DFT results

Ga<sub>3</sub>Pd<sub>12</sub>Mg (space group P4/mmm, #123)
functional: r2SCAN
CIE L*: 84
a* value: -3
b*: 1
CIELAB chroma: 3

In<sub>5</sub>Zr<sub>4</sub>Sc (space group P4/mmm, #123)
functional: r2SCAN
CIE L*: 74
a* value: 2
b*: 0.00
CIELAB chroma: 2

Ga<sub>5</sub>Zn<sub>2</sub>Ag<sub>5</sub> (space group C2/m, #12)
functional: r2SCAN
CIE L*: 90
a* value: 0.00
b*: 2
CIELAB chroma: 2

Ga<sub>2</sub>Ni<sub>2</sub>Si (space group P-3m1, #164)
functional: r2SCAN
CIE L*: 75
a* value: 1
b*: 3
CIELAB chroma: 3

ScMnFeSi2 (space group I-4m2)
functional: r2SCAN
CIE L*: 75
a* value: 1
b*: 3
CIELAB chroma: 4

ZnRh<sub>4</sub>Zr<sub>3</sub> (space group R-3m, #166)
functional: r2SCAN
CIE L*: 70
a* value: 3
b*: -6
CIELAB chroma: 6

In<sub>3</sub>PdSr (space group I4mm, #107)
functional: r2SCAN
CIE L*: 82
a* value: 8
b*: 11
CIELAB chroma: 13

Pd<sub>5</sub>MgSb (space group P4/mmm, #123)
functional: r2SCAN
CIE L*: 82
a* value: 1
b*: 0.00
CIELAB chroma: 1

In<sub>2</sub>Au<sub>15</sub>Ca<sub>2</sub> (space group R-3m, #166)
functional: r2SCAN
CIE L*: 83
a* value: 4
b*: 8
CIELAB chroma: 9

InPd<sub>2</sub>Mg<sub>8</sub> (space group C2/m, #12)
functional: r2SCAN
CIE L*: 93
a* value: -1
b*: 0.00
CIELAB chroma: 1

Ag<sub>3</sub>Sr<sub>2</sub> (space group Immm, #71)
functional: r2SCAN
CIE L*: 84
a* value: 2
b*: 2
CIELAB chroma: 3

Al<sub>3</sub>PdIr<sub>2</sub> (space group P4/mmm, #123)
functional: r2SCAN
CIE L*: 76
a* value: 0.00
b*: 11
CIELAB chroma: 11